Calculated properties

| formula | space group | case | method | remark | result |
|---|---|---|---|---|---|
| Sn5SSe2Te2 | R3m | - | PBEsol | - | elastic constant C44 50.22 GPa; Poisson's ratio (Hill average) 0.257; longitudinal speed of sound in a polycrystal 3.863 km/s; transverse speed of sound in a polycrystal 2.210 km/s; elastic Debye temperature 242.2 K |
| La2Se3S | Imm2 | - | r2SCAN | - | mean electronic relative permittivity 6.287; long-wavelength refractive index (mean over directions) 2.507 |
| orthorhombic Bi2SiO5 | Cmc2_1 | +3.6% shear strain between [001] and [010] | HSE06 | - | calculated smallest direct gap 4.013 eV |
| In2Ga2Sb3As | P3m1 | - | PET-MAD-S 1.6 (machine-learned potential) | - | volume 30.4 Å³/atom |
| VAu | P2/m | - | PBEsol | - | volume 14.8 Å³/atom |
| LiBaTlSb2 | I-4m2 | - | PBEsol+D3(BJ) | doubtful: it includes the strain energy of another functional's geometry | formation energy -0.58 eV/atom |
| NiSnIn | Imma | - | SevenNet-0 (machine-learned potential) | without LO-TO splitting | highest zone-center phonon 195 cm-1 |
| body-centered cubic Nb | - | -1.5% uniaxial strain along [001] | r2SCAN | - | resistivity times mean free path, ρλ (in the basal plane) 3.994 10⁻¹⁶ Ω m²; resistivity times mean free path, ρλ (along c) 3.903 10⁻¹⁶ Ω m²; energy relative to the unstrained cell 2.109 meV/atom; uniaxial stress, positive in tension -2.222 GPa |
| NbZr2Zn3 | P4/mmm | - | SOGGA | - | formation energy -0.17 eV/atom |
| delafossite ScCuO2 | R-3m | -2.4% uniaxial strain along [0001] | PET-MAD-S 1.6 (machine-learned potential) | - | energy relative to the unstrained cell 7.773 meV/atom; uniaxial stress, positive in tension -8.046 GPa |
| In3Al5P6As2 | R3m | - | PBEsol | - | electron effective mass 0.35 m_e |
| CuGe2As3 | Cc | - | PET-MAD-S 1.6 (machine-learned potential) | - | formation energy -0.05 eV/atom |
| HgCP2 | P21/c | - | r2SCAN+rVV10 | - | volume 22.6 Å³/atom |
| InBr | Cmcm | - | r2SCAN | - | highest zone-centre vibration of the computed cell 96.22 cm⁻¹ |
| Mg2PdAl | P6_3/mmc | - | optB88-vdW | doubtful: it includes the strain energy of another functional's geometry | formation energy -0.53 eV/atom |
| GaAlPAs | R3m | - | LDA | - | formation energy -0.43 eV/atom |